DFT results

Crystal & Case & Method & Remark & Binding energy (positive = bound) relative to interstitial F located 6.5 Å into the Si, with the Fermi level at the Si valence band maximum [eV] & Energy released on capture of an interstitial F atom from 6.5 Å inside the Si with the Fermi level midway between the VBM and CBM of Si [eV] & BE vs. interstitial F at depth 6.5 Å in Si (EF at Si CB edge, positive = bound) [eV] \\
\hline
V_O+F near the interface of the HfO₂/SiO₂/Si(001) stack & d = 0.1 Å from interface 1 (upper Si(001)/a-SiO₂ interface) into amorphous SiO₂ & HSE06 hybrid DFT & one site in one model; not checked against measurements & 1.38 & 1.38 & 1.31 \\